Simulation summary

rev-vdW-DF2//r2SCAN+rVV10 predicts that the reaction SiHCl2* → SiCl2* + H* (decomposition of an adsorbed fragment; the group's H moves to a surface Si atom that is three or more bonds from its site, and its Si atom bonds to a surface Si atom that is two bonds from its site) at the two atoms of one dimer (Si-SiHCl2 and Si-H) on otherwise unpassivated Si(001)-(2×1) (in-plane supercell area 2.36 nm²) (remark: r2SCAN+rVV10 missed its lab check on barriers; a lower path may exist) has an activation energy from the start of the reaction path of 1.45 eV, a reverse barrier of 2.27 eV and an energetic span δE, max(Ej − Ei) with state j after state i of 1.45 eV.
HSE06-D3(BJ)//r2SCAN+rVV10 with a ωB97M-V cluster correction gives the etch step (*O)3SnF + HCl(g) → (*O)2SnClF···*OH (HCl adding across the Sn-O back bond; Sn in place of the reacting Si atom) on hydroxylated α-cristobalite SiO2(101) (4.9 OH/nm², single silanols) (A_cell = 1.63 nm²) (remark: r2SCAN+rVV10 missed its lab check on barriers) a barrier height ΔE‡ above the adsorbed pre-reaction complex of 0.38 eV, a saddle-point energy relative to the separated-reactant asymptote of -0.10 eV and a reverse barrier of 0.92 eV.